Within PBEsol, AlBN₂ (space group Pmc2₁) (-1.2% (100) biaxial strain) is found to have a volume of 7.9 Å³ per atom.
Within SevenNet-l3i5 (machine-learned potential), ZrNi6P4 (space group P-6m2) is found to have a volume of 12.0 Å³ per atom.
InAu2Bi (space group Pm) (at 4 GPa) was studied in MACE-MPA-0 (machine-learned potential) (remark: doubtful: it relaxed to a cell whose proportions differ from the given one's by over 8%), where its volume equals 22.4 Å³ per atom.
ordered HfGa₀.₅Al₁.₅ (space group R3̄m) was studied in TM, where its volume equals 16.6 Å³ per atom.